When the (100) ordered CdSe$_{0.5}$Te$_{0.5}$ surface [Pmn2$_{1}$] (8.9 Å film) is calculated with PBE0@PBE, the theoretical lowest direct band-gap energy E$_{dir}$ is 2.940 eV.

We ran PBE on the (100) surface of MnP [Pnma] (10.3 Å film) (remark: doubtful: it includes the strain energy of another functional's geometry) and found that its surface energy per unit area is 2.44 J/m².

When a neutral Ba interstitial in ordered BaZr$_{0.5}$Ti$_{0.5}$O$_{3}$ [Amm2] (30-atom cell, from the pure elements) is calculated with PBEsol (remark: doubtful), the ΔE$_{f}$ is 9.59 eV.

We ran PBE on V$_{2}$CoNiSi$_{2}$ [R3m] (remark: doubtful) and found that its density of states within about 0.4 eV of the Fermi energy is 0.702 states/eV per atom and its spin polarisation in the vicinity of the Fermi level is 49.96 %.

We ran SevenNet-l3i5 (machine-learned potential) on a neutral S monovacancy (site 5 of 5) in Zn$_{6}$S$_{5}$Se [P3m1] (36-atom cell, from the pure elements) and found that its ΔE$_{f}$ is 3.93 eV.

We ran HSE06 on an isolated sheet of boron phosphide and found that its electron affinity χ is 4.04 eV.

When a (001) film of TiO2 (about 9 Å thick, with S for the outermost O) is calculated with TPSS, the VBM depth below vacuum is 7.25 eV.

We ran PBE on the (001) yttrium niobate surface [P2/c] (5.3 Å film) and found that its VBM depth below vacuum is 7.28 eV.